First-principles data

amorphous In-Ga-O with In:Ga = 1:1, Ga atom (bonded to 4 O at 1.85 to 1.90 Å), pristine structure from quench run 6; LAK on r²SCAN geometries (remark: such values missed their lab check; a learned potential made the glass); ⁷¹Ga C_Q -14.7 MHz
wurtzite AlN [P63mc], Re on Al's site, net spin 4 μB at charge 0 and 5 μB at charge -1, in a metastable form at charge 0; DFT-HSE06 (remark: such barriers missed their lab check, and real ones can be far lower); electron capture barrier E_b (classical, CCD, initial charge state q = 0) 0.14 eV; Marcus barrier for electron capture in charge state 0 0.15 eV
pyridine molecules on clean IrO2(110), not dissociated, surface concentration 0.83E14 cm-2; rev-vdW-DF2 (remark: the same calculation in r2SCAN+rVV10 missed its lab check; the thin slab distorts); adsorption energy E_ads (negative = exothermic) -2.66 eV
alpha-quartz SiO2 [P3221], Ga on Si's site next to Mg on Si's site, charge -1, atom: O with 1 O at 1.52 Å, 1 Ga at 1.97 Å and 1 Mg at 1.98 Å, 2.0 Å from the defect; DFT-r2SCAN; ground-state q_Bader(O) -0.69 e; O Bader charge variation ΔQ with respect to the perfect lattice 0.94 e
monoclinic HfO2, Cu-Mg pair (Cu_i–Mg_Hf), charge state -1; DFT-r2SCAN (remark: such values missed their lab check); oxygen 1s initial-state core-level shift (CLS) in binding energy with respect to the pristine crystal, for the one atom with the lower value among 2 inequivalent types 3.1 Å from the center of the defect -0.62 eV; initial-state O 1s core-level binding energy shift relative to the pristine crystal for an atom 3.1 Å from the defect center (higher value of 2 inequivalent site types at that distance) 0.23 eV; O 1s binding energy shift relative to defect-free bulk in the initial-state approximation (single atom 3.7 Å from the defect centre) -0.15 eV
production of CF3⁻ plus As(CF3) by dissociative attachment of a free electron to vapor-phase As(CF3)2; CCSD(T)//ωB97X-D3(BJ) (remark: not checked against measurements); 0 K thermochemical threshold energy 0.65 eV
cubic Y2O3 [Ia-3], Hf on Y's site next to interstitial O, charge +1, on the Y site with 6 O at 2.25 to 2.33 Å, atom: Y with 7 O at 2.24 to 2.51 Å, 2.5 Å from the defect; DFT-r2SCAN; ground-state q_Bader(Y) 2.22 e; Y Bader charge variation ΔQ with respect to the perfect lattice 0.02 e
Si2H6* splitting into 2 SiH3* on Si-terminated NiSi2(111) precovered with 15.6 Ni per nm², slab cell with a surface area of 1.15 nm²; RPBE//rev-vdW-DF2 (remark: the surface itself rearranges; an adsorbate has partly split); activation energy from the adsorbed reactant 0.45 eV
protonolysis reaction RhF6 + HN(CH3)2 → Rh(N(CH3)2)F5 + HF in the gas phase; transition-state theory with Eckart tunneling on PBE0-D3(BJ)//ωB97X-D3(BJ) (remark: the same calculation in ωB97M-V missed its lab check on rates; in ωB97M-V at 300 °C it's limited by collisions, so only an upper bound; needs a change of spin, so may be far slower; overstated, as the saddle lies below the reactants); log10 k at 100 °C (quartet path, high-pressure limit, k in cm³ molecule⁻¹ s⁻¹) -9.4; log10 k at 200 °C (quartet path, high-pressure limit, k in cm³ molecule⁻¹ s⁻¹) -9.4; log10 k at 300 °C (quartet path, high-pressure limit, k in cm³ molecule⁻¹ s⁻¹) -9.3; log10 k at 400 °C (quartet path, high-pressure limit, k in cm³ molecule⁻¹ s⁻¹) -9.3
3C-SiC, Mn-on-Si substitution (MnSi), total magnetic moment 2 μB for q = +1 and 3 μB for q = 0; DD-r²SCAN; configuration coordinate displacement ΔQ for the +1/0 transition 0.82 amu^½ Å; max. atomic displacement, +1/0 0.07 Å
amorphous Ga2O3, O atom (bonded to 3 Ga; 3.70 Å from the defect) at an O vacancy holding one H (charge -1; as H on metal; the missing O was bonded to 3 Ga; nearest metals Ga at 1.7 Å, Ga at 1.9 Å, Ga at 2.1 Å, Ga at 3.1 Å and Ga at 3.3 Å); DFT-r2SCAN (remark: such values missed their lab check; a learned potential made the glass; metals trap two of the electrons; includes a lasting rearrangement of the glass); NQCC C_Q for ¹⁷O 6.59 MHz; electric-field-gradient (EFG) asymmetry η 0.15
low-density non-crystalline InGaZnO4 (mass density 4.75 g/cm³), O atom (neighbours Ga at 1.84 Å (which has 4 O), In at 2.12 Å (3 O), Zn at 2.13 Å (4 O), In at 2.21 Å (6 O); 3.18 Å from the defect) at an O vacancy holding one H (charge -1; as H on metal; the missing O was bonded to 3 In; nearest metals In at 1.7 Å, In at 1.7 Å, In at 2.2 Å, Zn at 3.1 Å and Zn at 3.3 Å); DFT-r2SCAN (remark: not checked against measurements; a learned potential made the glass; it may ionize in a larger cell; metals trap two of the electrons, and in HSE06 such forms are almost never as stable as charge +1; without the cell's charged background, about 0.2 eV higher per unit of positive charge; with the core hole its sign may differ); initial-state O 1s core-level shift (CLS) from the mean O binding energy in the defect-free film -0.35 eV; initial-state O 1s core-level binding energy shift relative to the same atom in the defect-free structure -0.58 eV